Calculated properties

crystal & system & functional & result \\
\hline
entrance-channel complex for gas-phase formation of Ta(SiHClI)I$_4$ from TaI$_5$ and SiHCl by insertion & singlet & ωB97X-D3(BJ) & scissile Ta–I bond distance 2.82 Å; Ta–I Mayer BO (bond cleaved in the reaction) 0.69; separation of the tantalum and silicon atoms between which the reaction forms a bond 3.26 Å; Mayer bond order of the Ta–Si bond formed in the reaction 0.23; separation of the silicon and iodine atoms between which the reaction forms a bond 2.64 Å; Mayer bond order of the Si–I bond formed in the reaction 0.74 \\
the transition state of the gas-phase protolysis Ta(OH)2I3 + H2O → Ta(OH)3I2 + HI & singlet path, step 2 of 2 & ωB97X-D3(BJ) & scissile Ta–I bond distance 4.32 Å; Ta–I Mayer BO (bond cleaved in the reaction) 0.03; scissile H–O bond distance 1.29 Å; H–O Mayer BO (bond cleaved in the reaction) 0.33; separation of the tantalum and oxygen atoms between which the reaction forms a bond 2.03 Å; Mayer bond order of the Ta–O bond formed in the reaction 0.78 \\